{"compound": "GeSeS", "space_group": "No. 5", "method": "r2SCAN", "calculated lowest direct bandgap [eV]": 2.28}
{"compound": "SrSbO₃", "space_group": "No. 148", "method": "HSEsol", "calculated lowest direct bandgap [eV]": 3.03, "mass density [g cm⁻³]": 6.12, "formation energy with respect to competing phases [meV atom⁻¹]": 141}